Al3Ir7 in C2/m, monoclinic ((010)-plane biaxial strain: +1%) was studied in DFT-r2SCAN, where its lattice constant a equals 13.57 Å, its unit-cell parameter b equals 4.055 Å, its unit cell dimension c equals 5.315 Å, its volumetric mass density equals 16.79 g/cm^3, its average distance from each atom to its closest neighbor equals 2.523 Å and its distance from iridium to the closest atom in its first coordination shell equals 2.513 Å.
La2Ni3MnPb4 in P-4m2 was studied in DFT-r2SCAN (remark: not the ground state; doubtful), where its spin polarisation in the vicinity of the Fermi level equals -4.42 %.
Within DFT-HSE06, CoNbPtRu in Pmmm, orthorhombic (remark: doubtful: it includes the strain energy of another functional's geometry) is found to have a formation enthalpy of -0.3 eV/atom.
Gd3O in P6322, hexagonal was studied in DFT-PBEsol, where its frequency of the lowest Γ-point optical mode (negative values denote imaginary frequencies) equals 66.82 1/cm.